First-principles data

compound; system; theory; remark; ⁷¹Ga quadrupolar coupling constant C_Q [MHz]
amorphous indium-gallium oxide (1:5 In:Ga); "Ga atom (bonded to 5 O; 3.82 Å from the defect) at an O vacancy holding one H (charge -1; as H on metal; the missing O was bonded to 3 Ga; nearest metals Ga at 1.8 Å, Ga at 1.9 Å, Ga at 2.2 Å, Ga at 3.3 Å and Ga at 3.9 Å)"; LAK on r2SCAN geometries; "such values missed their lab check; a learned potential made the glass; metals trap two of the electrons, and in HSE06 such forms are almost never as stable as charge +1"; -9.9
amorphous gallium-zinc oxide (2:1 Ga:Zn); "Ga atom (bonded to 4 O; 3.33 Å from the defect) at an O vacancy holding one H (charge -1; as H on metal; the missing O was bonded to 2 Ga and 1 Zn; nearest metals Ga at 1.3 Å, Ga at 2.0 Å, Zn at 2.1 Å, Ga at 3.1 Å and Ga at 3.3 Å)"; LAK on r2SCAN geometries; "such values missed their lab check; a learned potential made the glass; metals trap two of the electrons, and in HSE06 such forms are almost never as stable as charge +1"; -17.5